## CaHf₃O₇ in Cmcm
hybrid DFT (HSE06) results
magnetic moment per atom: 0.00 μ_B/atom